formula  space group  system  theory  remark  result
KMnBr₃  Pnma  -  r2SCAN+U+rVV10  without LO-TO splitting  highest-frequency Γ mode without LO–TO splitting 226 cm^-1
Mn3Fe2Si3  P63/mcm  -  r²SCAN  -  percent expansion of the a axis for 1% volume expansion 0.33; axial strain ε_c (%) at a volume strain of 1% 0.34
GaAlP2  P-4m2  electrons  r2SCAN with spin–orbit coupling  -  thermopower S with 1e+18 carriers/cm³ at 600 K -615 uV/K; thermopower S with 1e+19 carriers/cm³ at 600 K -418 uV/K; thermopower S with 1e+20 carriers/cm³ at 600 K -228 uV/K; thermopower S with 1e+21 carriers/cm³ at 600 K -85 uV/K
tetragonal CrB  I41/amd  -  r²SCAN  -  average linear coefficient of thermal expansion (CTE) at 1000 K 9.9 ppm/K; average linear coefficient of thermal expansion (CTE) at 1300 K 10.4 ppm/K
ternesite (Ca₅Si₂O₈(SO₄))  -  -  r²SCAN  -  Fröhlich polaron constant α of conduction electrons 3.07; electron polaron binding energy 180 meV; conduction-band polaron mass 1.1 mₑ; average LO phonon energy 56 meV
CsGa(SeO₃)₂  C2/m  -  HSE06  -  electronic part of the relative permittivity (ε_el) 2.95; n 1.72; Δn 0.112; reflectance in the transparent region below the gap 0.070; electronic polarizability 15.7 Å³ per formula unit
LiB2N2H11  P21/c  -  r2SCAN and r2SCAN+rVV10  -  static dielectric constant 4.4
HoScS₃  Pnma  -  r²SCAN  -  electronic part of the relative permittivity (ε_el) 7.25; ε_ion 12.9; n 2.69; Δn 0.084; reflectance in the transparent region below the gap 0.210; electronic polarizability 17.0 Å³ per formula unit